rhombohedral NaNSe<sub>3</sub> in R-3c by PBE => density of states within about 0.2 eV of the Fermi level 0.729 states/eV per atom
cubic TaNb<sub>2</sub> in Fd-3m by PET-MAD-S 1.6 (machine-learned potential) => shear modulus (Hill average) 39.74 GPa, Young's modulus (Hill average) 110.3 GPa, elastic constant C11 231.4 GPa, elastic constant C12 130.9 GPa, elastic constant C44 33.95 GPa, Poisson's ratio (Hill average) 0.388